First-principles data

DFT-LDA predicts that Ti3S2Te4 (P3m1) (under an applied pressure of 6 GPa) has a calculated energy gap of 0.00 eV.
HSE06+D3(BJ) predicts that TbSBr (Pmmn) (remark: not the ground state; doubtful) has a calculated energy gap of 3.65 eV.
DD-RSH-CAM predicts that BeCd2ZnS4 (R3m) (ε_[11-20] = -2.4%, uniaxial) has a calculated energy gap of 3.00 eV.
GGA-PBEsol predicts that Ag2BiAsO6 (C2) (ε_[100] = -1.2%, uniaxial) has a calculated energy gap of 0.00 eV.